Calculated properties

Calculations on the Ni_Cu-N_i pair in copper (space group Fm-3m, #225) (108-site supercell, pair separation 4.04 Å, 1 common host neighbor, N coordinated by 6 Cu) with DFT-r2SCAN yield a magnetic moment of Ni of 0.00 μB and a magnetic moment of N of 0.00 μB.